NiBi2PtO6 (R3), neutral H interstitial, 30-atom cell by DFT-HSE06 => largest shift of a host atom 0.796 Å
Fe4Ni (R-3m) by DFT-r2SCAN => lattice constant a 2.560 Å, lattice constant c 31.14 Å, density 7.949 g/cm³, mean distance to the nearest neighbour 2.525 Å, shortest distance between two atoms 2.502 Å
PbSnSe2 (R-3m), (11-20) surface, 8.5 Å film by DFT-r2SCAN => mean distance to the nearest neighbour 2.795 Å, distance between the film's outermost nuclei 6.629 Å, shortest distance between two atoms 2.742 Å
monoclinic ordered W₀.₅Mo₀.₅S₁.₅Se₀.₅ (C2/m, #12), 2D sheet, 3 layers by HSE06+D3(BJ) (remark: doubtful) => electron affinity 3.84 eV